DFT results

Crystal  Symmetry  System  Functional  Substitution energy [eV]
cubic Mg2C  #225  Se replacing C, 1 in every 16 substituted  r²SCAN  0.03